{"compound": "zinc-blende GaP", "space_group": "F-43m", "system": "Mg on Ga's site next to Mg on Ga's site, charge -1, spin 1/2, about C2v symmetry, nucleus: P with 2 Ga at 2.30 to 2.31 Å and 2 Mg at 2.49 to 2.50 Å, with the most spin", "method": "PBEsol on HSE06 geometries", "remark": "probably depends on the cell's size; the isotropic part lacks core polarization; in a test radical the isotropic part was over 25% off the all-electron value", "isotropic ³¹P hyperfine coupling constant [MHz]": 33.7, "anisotropic part of the ³¹P hyperfine tensor, (A∥ − a_iso)/2 [MHz]": 72.4}